Task: estimate the DFT-PBE result for the (001) surface of TiAl4 in Immm (21.1 Å film).
Answer: mean distance to the nearest neighbour 2.778 Å, distance between the film's outermost nuclei 19.83 Å and shortest distance between two atoms 2.747 Å

Task: estimate the rSCAN result for a (100)-oriented surface of LiFeP in P4/nmm, no. 129 (5.5 Å film) (remark: doubtful: it includes the strain energy of another functional's geometry).
Answer: surface energy 1.75 J/m2